Calculated properties

Task: estimate the DD-PBE0 on HSE06 geometries result for the (Mg_Hf–Li_i) defect complex in m-HfO2 (charge 0, spin 1/2, about C1 symmetry, nucleus: Hf with 7 O at 2.08 to 2.25 Å, 2.25 Å from the atom with the most spin) (remark: this charge is never the stable one).
Answer: Voronoi atomic spin population ρ -0.011 electrons